crystal	system	method	N–Si distance in the transition state, breaking bond [Å]	ν‡ (magnitude of the imaginary frequency, fixed slab) [cm⁻¹]	net charge on the adsorbate at the saddle point (Bader partitioning) [e]	ZPE(TS) − ZPE(reactant state) [eV]
surface reaction SiH₃N(CH₃)₂(a) → N(CH₃)₂(a) + SiH₃(a) on Si-terminated NiSi₂(111) with Ni preadsorbed at 15.6 atoms nm⁻²	1.15 nm² cell	rev-vdW-DF2	2.85	224	-0.09	-0.07